formula; symmetry; theory; calculated min. direct gap (incl. SOC) [eV]
LiHgInF6; P42nm; DFT-r2SCAN; 3.24
LaSrO2I; No. 63; r2SCAN+rVV10; 3.78
PbRbCs2F6; No. 166; DFT-r2SCAN; 1.78
Al2AgLiTe4; No. 82; r2SCAN+rVV10; 2.21
ZnPb2Si2O7; No. 113; DFT-r2SCAN; 3.17
WTaAgO6; No. 146; DFT-r2SCAN; 2.10
Hg2RbS2Br; No. 11; r2SCAN+rVV10; 2.98
Rb2BiWO8P; No. 73; DFT-r2SCAN; 4.00
BeSnN2; I-42d; DFT-r2SCAN; 1.71
AcCsSe2; No. 166; r2SCAN+rVV10; 2.65
KRb2HTe; No. 123; r2SCAN+rVV10; 3.03
AuBiSr2O6; No. 12; DFT-r2SCAN; 1.94